Formula  Symmetry  Theory  Largest atomic moment [μB]  Magnetisation [T]  Lead of parallel spins over the best other order [meV per magnetic atom]
rhombohedral La2AlMoO6  R-3, no. 148  r2SCAN  1.56  0.00  -11.6